Calculated properties

Within AM05, Ag_Rh in Sc4RhNi2Zn (R-3m) (1 out of 4) is found to have a DOS within ~0.4 eV of E_F of 0.731 states/eV per atom.
Within r2SCAN+D3(BJ), Hf2VPtSe6Te2 (Pm) is found to have a DOS within ~0.4 eV of E_F of 0.331 states/eV per atom, a spin polarization near the Fermi level of 48.53 %, a largest single-site spin moment (m_max) of 1.680 μ_B and a formation energy referenced to the Pm phases of HfPtSe3Te and HfVSe3Te of 1.884 meV atom⁻¹.
ordered Zr0.5Ti0.5Te2 (P2/m) was studied in v2-sregTM, where its DOS within ~0.4 eV of E_F equals 0.426 states/eV per atom.
CaLaPdCu (F-43m) was studied in HSE12s, where its DOS within ~0.4 eV of E_F equals 0.543 states/eV per atom.
Mg2CdY3Cu3 (Amm2) was studied in r²SCAN, where its DOS within ~0.4 eV of E_F equals 0.746 states/eV per atom, its G_Hill equals 25.88 GPa, its Young's modulus E in the Hill approximation equals 68.89 GPa, its formation energy referenced to the P-62m phases of MgYCu and CdYCu equals -6.064 meV atom⁻¹, its isotropic Poisson ratio (VRH) equals 0.331 and its polycrystalline longitudinal sound velocity equals 4.349 km s⁻¹.
Pb_Al in MnAlSi (P4/nmm) (1 out of 8) was studied in HSE06, where its DOS within ~0.4 eV of E_F equals 0.317 states/eV per atom, its spin polarization near the Fermi level equals -25.05 %, its total magnetization of the cell equals 26.37 μ_B and its largest single-site spin moment (m_max) equals 3.693 μ_B.
Within HSE06, Cr_Al^0 in La3CrAl3Ge2 (P31m) (27-atom simulation cell) is found to have a DOS within ~0.4 eV of E_F of 0.283 states/eV per atom, a spin polarization near the Fermi level of -3.17 %, a total magnetization of the cell of 14.32 μ_B and a largest single-site spin moment (m_max) of 3.945 μ_B.
Within LDA, LaAg5 (F-43m) is found to have a DOS within ~0.4 eV of E_F of 0.505 states/eV per atom.
Fe4Rh4Ni5 (P-1) was studied in HSE06, where its DOS within ~0.4 eV of E_F equals 0.327 states/eV per atom, its spin polarization near the Fermi level equals -31.36 % and its largest single-site spin moment (m_max) equals 3.481 μ_B.
F_B in V3B2 (P4/mbm) (1 out of 12) was studied in LDA, where its DOS within ~0.4 eV of E_F equals 0.427 states/eV per atom.
Within HSE06, Fe7PtNi6 (P4/mmm) (remark: doubtful: it relaxed to a cell whose proportions differ from the given one's by over 8%) is found to have a DOS within ~0.4 eV of E_F of 0.344 states/eV per atom, a spin polarization near the Fermi level of -35.15 % and a largest single-site spin moment (m_max) of 3.455 μ_B.
Within LDA, Fe_Pt (site 3 of 3) in NbV4Pt5 (P4/mmm) (doped with 10% iron) is found to have a DOS within ~0.4 eV of E_F of 0.897 states/eV per atom.
Within r²SCAN, Na substituting for Hf in Co2HfSi2 (I4/mmm) (1 in 5) is found to have a DOS within ~0.4 eV of E_F of 0.440 states/eV per atom.
Ir_i^0 in La2Ir4GeSi3 (P-4m2) (30-atom simulation cell) was studied in BEEF-vdW, where its DOS within ~0.4 eV of E_F equals 0.448 states/eV per atom.
Pb_Nb in Cr3Si-type Nb3Pt (doped with 8.33% lead) was studied in OFR2, where its DOS within ~0.4 eV of E_F equals 0.878 states/eV per atom.
Al_B in nickel monoboride (C2/c) (1 out of 16) was studied in r²SCAN, where its DOS within ~0.4 eV of E_F equals 0.435 states/eV per atom.